Computed values

| compound | symmetry | system | expt. | functional | remark | result |
|---|---|---|---|---|---|---|
| V₅B₂Si T2 phase | - | +2% strain along the [001] axis, no transverse cell relaxation | - | DFT-PBEsol | - | D(E) averaged from about 0.4 eV below to about 0.4 eV above EF 0.478 states/eV per atom; E_strained − E_unstrained 5.518 meV atom⁻¹; uniaxial stress (tension positive) 8.032 GPa |
| Hf₂ZrC₃ | No. 63 | under biaxial strain of -1.6% in the (001) plane | - | DFT (LDA) | - | D(E) averaged from about 0.4 eV below to about 0.4 eV above EF 0.143 states/eV per atom |
| Ta6NbC7 | R-3m | at 3 GPa | - | DFT-r2SCAN | - | D(E) averaged from about 0.4 eV below to about 0.4 eV above EF 0.302 states/eV per atom |
| Ga2AlN2As | P3m1 | on the lattice of Ga2AlN2P | - | DFT-PBEsol | - | D(E) averaged from about 0.4 eV below to about 0.4 eV above EF 0.113 states/eV per atom |
| Ge₂Au₂Te₅ | No. 164 | P-3m1 atomic arrangement with 29% mixed pairs | - | rVV10 | - | D(E) averaged from about 0.4 eV below to about 0.4 eV above EF 0.469 states/eV per atom |
| NbWMo₂S₈ | No. 8 | at p = 6 GPa | - | PBE+D3(BJ) | doubtful | D(E) averaged from about 0.4 eV below to about 0.4 eV above EF 0.233 states/eV per atom |
| YScTa₂Ga₄As₄ | No. 21 | uniaxial strain ∥ [100]: +1% | - | PW91 | - | D(E) averaged from about 0.4 eV below to about 0.4 eV above EF 0.436 states/eV per atom |
| CrFeNi₂P₂ | No. 189 | - | - | DFT-PBEsol | - | D(E) averaged from about 0.4 eV below to about 0.4 eV above EF 0.797 states/eV per atom; DOS spin polarization near EF -21.34 %; largest atomic spin magnetic moment 1.643 μ_B |
| CuInI4 | R-3m | +3% biaxial strain in the (0001) plane, other dimensions held | - | PBE+D3(BJ) | doubtful | D(E) averaged from about 0.4 eV below to about 0.4 eV above EF 0.855 states/eV per atom |
| Mo₃O | No. 163 | - | - | DFT-PBEsol | - | D(E) averaged from about 0.4 eV below to about 0.4 eV above EF 0.797 states/eV per atom |
| Nb₂Ti₃W₃N₈ | No. 156 | under biaxial strain of +2% in the (0001) plane | - | DFT (LDA) | - | D(E) averaged from about 0.4 eV below to about 0.4 eV above EF 0.363 states/eV per atom |
| Mo₃ReS₄Se₄ | No. 187 | - | - | PBE+D3(BJ) | - | D(E) averaged from about 0.4 eV below to about 0.4 eV above EF 0.248 states/eV per atom; DOS spin polarization near EF 18.11 %; largest atomic spin magnetic moment 0.410 μ_B |
| spinel LiTi₂O₄ | No. 227 | under biaxial strain of -0.75% in the (001) plane | - | RPBE | - | D(E) averaged from about 0.4 eV below to about 0.4 eV above EF 0.366 states/eV per atom; E_strained − E_unstrained 0.685 meV atom⁻¹; average in-plane stress (tensile positive) -1.361 GPa |
| NbTaAl₁₀ | No. 149 | - | - | DFT-PBE | doubtful | D(E) averaged from about 0.4 eV below to about 0.4 eV above EF 0.484 states/eV per atom |
| ZrTa3Si4C8 | I-4m2 | - | - | DFT-PBEsol | - | D(E) averaged from about 0.4 eV below to about 0.4 eV above EF 0.422 states/eV per atom |
| AlSb | Immm | - | - | WC | - | D(E) averaged from about 0.4 eV below to about 0.4 eV above EF 0.352 states/eV per atom; energy relative to the rock-salt phase 14.24 meV atom⁻¹ |
| ZrTi₂N₃ | No. 12 | - | - | TPSS | - | D(E) averaged from about 0.4 eV below to about 0.4 eV above EF 0.397 states/eV per atom |
| Y₅AsSe₃Te₃ | No. 156 | - | - | rVV10 | - | D(E) averaged from about 0.4 eV below to about 0.4 eV above EF 0.588 states/eV per atom |
| Pt₂Ni₆GeSi₃ | No. 6 | - | - | DFT-PBEsol | doubtful: the average over energy may be far from the value at the Fermi level itself, and can even change the other way | D(E) averaged from about 0.4 eV below to about 0.4 eV above EF 0.380 states/eV per atom |
| Ti2NbAlC2 | P3m1 | at 3 GPa | - | DFT-r2SCAN | - | D(E) averaged from about 0.4 eV below to about 0.4 eV above EF 0.306 states/eV per atom |
| WNb₃O₈ | No. 47 | - | - | DFT-PBE | - | D(E) averaged from about 0.4 eV below to about 0.4 eV above EF 0.477 states/eV per atom |
| chromium | No. 217 | - | Cr (phase not stated): ordered moment = 0.59 μB (for Cr, maximum amplitude of spin-density wave) | DFT (LDA) | - | D(E) averaged from about 0.4 eV below to about 0.4 eV above EF 1.250 states/eV per atom; largest atomic spin magnetic moment 0.000 μ_B |
| Au₂V₃S₆Te | No. 189 | - | - | WC | doubtful: the average over energy may be far from the value at the Fermi level itself, and can even change the other way | D(E) averaged from about 0.4 eV below to about 0.4 eV above EF 0.425 states/eV per atom |
| TiRuO₄ | No. 14 | (010)-plane biaxial strain: +3%, cell clamped out of plane | - | DFT (LDA) | - | D(E) averaged from about 0.4 eV below to about 0.4 eV above EF 0.710 states/eV per atom; largest atomic spin magnetic moment 0.005 μ_B |
| Ta₃WC₂ | No. 156 | - | - | DFT-PBE | - | D(E) averaged from about 0.4 eV below to about 0.4 eV above EF 0.317 states/eV per atom |
| Ti₃C₂Si MAX phase | - | - | - | DFT-PBE | - | D(E) averaged from about 0.4 eV below to about 0.4 eV above EF 0.317 states/eV per atom |
| HfNb₂N₃ | No. 123 | at p = 6 GPa | - | DFT-PBEsol | - | D(E) averaged from about 0.4 eV below to about 0.4 eV above EF 0.425 states/eV per atom |
| TaNb₃C₄ | No. 25 | (100)-plane biaxial strain: +3.6%, cell clamped out of plane | - | DFT-r2SCAN | - | D(E) averaged from about 0.4 eV below to about 0.4 eV above EF 0.231 states/eV per atom |
| Ta₂TiMoS₈ | No. 25 | - | - | PBE+D3(BJ) | - | D(E) averaged from about 0.4 eV below to about 0.4 eV above EF 0.589 states/eV per atom |
| Pd₃Ni₅Si₈ | No. 8 | uniaxial strain ∥ [001]: +1.5% | - | DFT (LDA) | - | D(E) averaged from about 0.4 eV below to about 0.4 eV above EF 0.285 states/eV per atom; E_strained − E_unstrained 1.467 meV atom⁻¹; uniaxial stress (tension positive) 2.113 GPa |
| ZrTiGe₂ | No. 51 | under biaxial strain of +1% in the (001) plane | - | SCAN | - | D(E) averaged from about 0.4 eV below to about 0.4 eV above EF 0.476 states/eV per atom |
| Ta₂Nb₂Se₅Te₃ | No. 156 | - | - | DFT (LDA) | doubtful | D(E) averaged from about 0.4 eV below to about 0.4 eV above EF 0.774 states/eV per atom |